CoMoGe4 (110) in Pmc21, #26 (slab thickness = 9.5 Å) was studied in DFT-PBEsol, where its WF equals 4.7 eV.
Within r2SCAN+rVV10, V_Te⁰ (site 1 of 3) in a sheet of PdPtTe3Se (24 atoms per supercell) (remark: doubtful) is found to have a WF of 5.5 eV.
Within hybrid DFT (HSE06), IrScY (001) in Pnma, #62 (slab thickness = 12.8 Å) is found to have a WF of 2.9 eV.
Within r2SCAN+SOC, hafnium diantimonide (010) in Pnnm, #58 (slab thickness = 18.7 Å) is found to have a WF of 4.9 eV.
ScCa2O3 (001) in Immm, #71 (slab thickness = 9.9 Å) was studied in DFT-PBEsol, where its WF equals 3.3 eV.
Within DFT (r2SCAN), a (010) film of GdSi (about 8 Å thick, with Zr for the outermost Gd) is found to have a WF of 4.1 eV.
The (10-10) surface of Ba2MgSn6 in P-3m1 (12.0 Å film) was studied in DFT (r2SCAN), where its WF equals 2.9 eV.
The (001) surface of Si3C in Cmcm (6.6 Å film) was studied in MS-PBEl, where its WF equals 4.7 eV.
Within hybrid DFT (HSE06), the (100) surface of Rh2AgSn2 in P4/mbm (11.3 Å film) is found to have a WF of 4.4 eV.
Cu3Sc3SiGe2 (10-10) in P-62m, #189 (slab thickness = 22.2 Å) was studied in hybrid DFT (HSE06), where its WF equals 3.1 eV.
Within hybrid DFT (HSE06), BiMoTi4 (010) in C2/m, #12 (slab thickness = 6.8 Å) is found to have a WF of 3.3 eV.
Within BEEF-vdW, a (001)-oriented film of InZn2La (~8 Å thick, indexed on the ordered crystal's axes, outermost In replaced by Al) is found to have a WF of 3.5 eV.
The (101) surface of Ag4Cu3 in I4/mmm (8.4 Å film) was studied in DFT (r2SCAN), where its WF equals 4.2 eV.
Co4WTi5 (110) in P4/mmm, #123 (slab thickness = 8.5 Å) was studied in r2SCAN+rVV10, where its WF equals 4.4 eV.
A (110)-oriented film of AlGaGe (~11 Å thick, indexed on the ordered crystal's axes, outermost Al replaced by Mg) was studied in WC, where its WF equals 3.5 eV.
Within GAM, NbVO4 (100) in Cmm2, #35 (slab thickness = 13.1 Å) (remark: doubtful) is found to have a WF of 4.5 eV.
A nanosheet of Ta2NiS6 in C2/m, #12 (number of layers: 1) was studied in r2SCAN+D3(BJ) (remark: doubtful), where its WF equals 5.7 eV.
A (100)-oriented film of ZnAu5Sr (t ≈ 11 Å, outermost Au atoms replaced with Ag) was studied in DFT-PBEsol, where its WF equals 4.2 eV.
Within DFT-PBEsol, the (001) surface of CoNi2 in I41/amd (20.7 Å film) is found to have a WF of 4.9 eV.
Within HISS, Pb2Pd (100) in I4/mcm, #140 (slab thickness = 17.2 Å) is found to have a WF of 4.0 eV.
Within DFT-PBEsol, Al4NiY2Si2 (001) in I4/mmm, #139 (slab thickness = 9.5 Å) is found to have a WF of 2.8 eV.
Within HSE03, the (100) surface of NbFeGe in Pnma (12.5 Å film) is found to have a WF of 4.9 eV.
RuGeSi (001) in P4/nmm, #129 (slab thickness = 21.5 Å) was studied in DFT (r2SCAN), where its WF equals 4.8 eV.
Within hybrid DFT (HSE06), Zn4Th (100) in I4/mmm, #139 (slab thickness = 4.2 Å) is found to have a WF of 4.1 eV.
The (010) surface of V2CuGa in P21/m (7.8 Å film) was studied in hybrid DFT (HSE06), where its WF equals 3.9 eV.
TaCrC2 (110) in P4/mmm, #123 (slab thickness = 10.8 Å) was studied in DFT-PBEsol (remark: doubtful), where its WF equals 4.1 eV.
Rh6IrFe2 (001) in C2/m, #12 (slab thickness = 19.3 Å) was studied in r2SCAN+rVV10, where its WF equals 5.1 eV.
Within DFT-PBEsol, MoZnN2 (11-20) in P63/mmc, #194 (slab thickness = 7.2 Å) is found to have a WF of 3.9 eV.
NbTa10 (001) in C2/m, #12 (slab thickness = 21.3 Å) was studied in HSE12s, where its WF equals 3.7 eV.
Ca2PF (100) in Pmmn, #59 (slab thickness = 9.6 Å) was studied in TPSS, where its WF equals 3.2 eV.
VLaOSe2 (010) in C2/m, #12 (slab thickness = 5.8 Å) was studied in DFT (r2SCAN), where its WF equals 4.0 eV.
Ru4Zr3Sc (10-10) in R-3m, #166 (slab thickness = 3.9 Å) was studied in vdW-DF-C09, where its WF equals 3.2 eV.